Computed values

We ran r²SCAN+rVV10 on an In-for-Sb substitution in stibnite Sb₂S₃ (Pnma) (Wyckoff 4c, CN = 5 (S), d_avg = 2.70 Å) and found that its Q_Bader(In), q = 0 is 1.39 e and its Q_Bader(In), q = -2 is 0.80 e.